an isolated pair of neutral Al and Au atoms, lowest electronic state found, head-on collision, by centre-of-mass energy; scalar-relativistic r²SCAN (remark: not checked against measurements); distance of closest approach (at 1 eV) 1.731 Å; distance of closest approach (at 3 eV) 1.660 Å; distance of closest approach (at 10 eV) 1.506 Å; distance of closest approach (at 30 eV) 1.300 Å; distance of closest approach (at 100 eV) 1.044 Å; distance of closest approach (at 300 eV) 0.804 Å
gas-phase dissociation dmap → (CH3)2NCH2CHCH3 + O, parent molecule: 1-dimethylamino-2-propoxyl radical; CCSD(T)//ωB97X-D3(BJ) (remark: not checked against measurements); bond dissociation energy at 0 K 3.95 eV
gas-phase DI process e⁻ + RuI(CO)4 → 2e⁻ + RuI(CO)3⁺ + CO; ωB97M-V//ωB97X-D3(BJ) (remark: not checked against measurements); thermochemical threshold energy at 0 K 8.93 eV
low-density amorphous InGaZnO4 (5.53 g/cm³), O atom (bonded to 1 In and 2 Ga; 2.79 Å from the defect) at interstitial H (charge -1; as a hydroxyl; nearest metals Zn at 2.5 Å, Ga at 2.6 Å, In at 2.7 Å, Zn at 2.8 Å and Ga at 3.0 Å); LAK on r²SCAN geometries (remark: such values missed their lab check; a learned potential made the glass; the structure isn't a minimum in HSE06; metals trap two of the electrons, and in HSE06 such forms are almost never as stable as charge +1; includes a lasting rearrangement of the glass); quadrupole coupling C_Q of ¹⁷O 6.31 MHz